Calculated properties

1. bare Co(0001), S atom (in CH3O2S; bonded to 2 O and C, and to Co of the surface) of reacted MeSO3H (split into CH3O2S (on Co) and OH (on Co)), coverage 1.19 per nm²: RPBE ΔSCF on r²SCAN+rVV10 geometries (remark: its lab check passed, but had no case like this; other products may be lower) binding energy of the S 2p3/2 photoemission line (zero at the Fermi level, calibrated using one measured line) 166.02 eV
2. pristine CoSi₂(111) terminated by a complete Si–Co–Si triple layer, S atom (bonded to 2 O, and to Co of the surface) of intact adsorbed SO2, coverage 0.91 × 10¹⁴ cm⁻²: r²SCAN ΔSCF on r²SCAN+rVV10 geometries (remark: its lab check passed, but had no case like this) binding energy of the S 2p3/2 photoemission line (zero at the Fermi level, calibrated using one measured line) 164.94 eV
3. bare W(110), S atom (bonded to H and C, and to 2 W of the surface) of intact adsorbed EtSH, coverage 0.88 per nm²: RPBE ΔSCF on r²SCAN+rVV10 geometries (remark: its lab check passed, but had no case like this; at best metastable, as a reacted form is lower) binding energy of the S 2p3/2 photoemission line (zero at the Fermi level, calibrated using one measured line) 164.09 eV
4. bare Cu(111), S atom (bonded to 2 C, and to Cu of the surface) of intact adsorbed thiophene, coverage 1.14 per nm²: r²SCAN ΔSCF on r²SCAN+rVV10 geometries (remark: its lab check passed, but had no case like this) binding energy of the S 2p3/2 photoemission line (zero at the Fermi level, calibrated using one measured line) 164.25 eV
5. clean (100) surface of germanium with p(2×2) ordering of buckled dimers, S atom (bonded to H and C, and to Ge of the surface) of intact adsorbed EtSH, coverage 0.78 × 10¹⁴ cm⁻²: PBEsol ΔSCF on r²SCAN+rVV10 geometries (remark: its lab check passed, but had no case like this; less sure, as electrons probably drifted into a level that the hole pulls down) S 2p3/2 binding energy (referenced to the vacuum level of the adsorbate-free surface, calibrated to one measured line) 168.76 eV
6. α-cristobalite SiO₂(101) surface with 4.9 single silanol groups per nm², S atom (bonded to O and Si of the surface) of adsorbed atomic S, coverage 0.61 × 10¹⁴ cm⁻²: PBEsol ΔSCF on r²SCAN+rVV10 geometries (remark: its lab check passed, but had no case like this; at best metastable, as a reacted form is lower; a bond of the surface opens) S 2p3/2 binding energy (referenced to the vacuum level of the adsorbate-free surface, calibrated to one measured line) 169.50 eV
7. Ru(0001) surface with a 1/4 ML p(2×2) oxygen adlayer in hcp hollow sites, S atom (bonded to 3 O and C) of intact adsorbed MeSO3H, coverage 0.99 × 10¹⁴ cm⁻²: PBEsol ΔSCF on r²SCAN+rVV10 geometries (remark: its lab check passed, but had no case like this; at best metastable, as a reacted form is lower) binding energy of the S 2p3/2 photoemission line (zero at the Fermi level, calibrated using one measured line) 167.98 eV
8. bare (001) surface of C54-TiSi₂, S atom (bonded to 2 H, and to Ti of the surface) of intact adsorbed H2S, coverage 0.64 × 10¹⁴ cm⁻²: r²SCAN ΔSCF on r²SCAN+rVV10 geometries (remark: its lab check passed, but had no case like this; the thin slab distorts; the surface is metastable, as it has a lower form; at best metastable, as a reacted form is lower) binding energy of the S 2p3/2 photoemission line (zero at the Fermi level, calibrated using one measured line) 164.34 eV
9. amorphous HfO₂ with 6.7 OH groups/nm², S atom (bonded to H and C, and to Hf of the surface) of intact adsorbed BuSH, coverage 0.84 × 10¹⁴ cm⁻²: r²SCAN ΔSCF on r²SCAN+rVV10 geometries (remark: its lab check passed, but had no case like this; one small patch, and a learned potential made the glass) S 2p3/2 binding energy (referenced to the vacuum level of the adsorbate-free surface, calibrated to one measured line) 168.19 eV
10. bare Si(100), with buckled dimers (p(2×2)), S atom (bonded to 2 Si of the surface) of adsorbed atomic S, coverage 0.85 per nm²: PBEsol ΔSCF on r²SCAN+rVV10 geometries (remark: its lab check passed, but had no case like this) S 2p3/2 binding energy (referenced to the vacuum level of the adsorbate-free surface, calibrated to one measured line) 166.62 eV
11. bare Rh(111), S atom (bonded to 3 Rh of the surface) of adsorbed atomic S, coverage 1.01 per nm²: PBEsol ΔSCF on r²SCAN+rVV10 geometries binding energy of the S 2p3/2 photoemission line (zero at the Fermi level, calibrated using one measured line) 161.77 eV
12. clean (110) surface of molybdenum, S atom (in C4H4S; bonded to C, and to 2 Mo of the surface) of reacted thiophene (rearranged), coverage 0.89 × 10¹⁴ cm⁻²: r²SCAN ΔSCF on r²SCAN+rVV10 geometries (remark: its lab check passed, but had no case like this; other products may be lower) binding energy of the S 2p3/2 photoemission line (zero at the Fermi level, calibrated using one measured line) 162.34 eV